Calculated properties

HSE06 gives Zr4MoGa [No. 124] a ΔHf of -0.17 eV atom⁻¹. r²SCAN gives InGaAlP3 [No. 107] a ΔHf of -0.17 eV atom⁻¹. PET-MAD-S 1.6 (machine-learned potential) gives Sc4Te3Se [No. 225] (remark: doubtful) a ΔHf of -1.39 eV atom⁻¹. MACE-MPA-0+D3(BJ) (machine-learned potential) predicts that SrAg2SiTe3Se [No. 1] has a ΔHf of -0.52 eV atom⁻¹. LAK predicts that Si5GeSn4 [R3m] (remark: doubtful: it includes the strain energy of another functional's geometry) has a ΔHf of 0.16 eV atom⁻¹. r2SCAN+rVV10 predicts that HfNiGe [No. 129] (remark: doubtful: it includes the strain energy of another functional's geometry) has a ΔHf of -0.74 eV atom⁻¹. MACE-MPA-0 (machine-learned potential) gives FeNi2Ga [No. 123] a ΔHf of -0.20 eV atom⁻¹. RPA@PBEsol gives FePdNi2N [No. 123] (remark: doubtful: it includes the strain energy of another functional's geometry) a ΔHf of -0.07 eV atom⁻¹. r²SCAN predicts that HfIr5Al4 [No. 123] has a ΔHf of -1.08 eV atom⁻¹. RPA@r2SCAN predicts that magnesium tin nitride [No. 166] has a ΔHf of -0.44 eV atom⁻¹. PBEsol predicts that Ti2Ta3Si4 [No. 14] has a ΔHf of -0.72 eV atom⁻¹. RPA@PBEsol gives VRuCo2 [No. 123] (remark: doubtful: it includes the strain energy of another functional's geometry) a ΔHf of -0.08 eV atom⁻¹.